First-principles data

ScRu₄Sn₃ (space group I4/mmm), (100) facet, d_slab = 9.0 Å; hybrid DFT (HSE06); theoretical VBM–CBM gap: 0.00 eV
TaNi₂Al₃ (space group P4/mmm), (110) facet, d_slab = 4.0 Å; hybrid DFT (HSE06); workfunction: 4.41 eV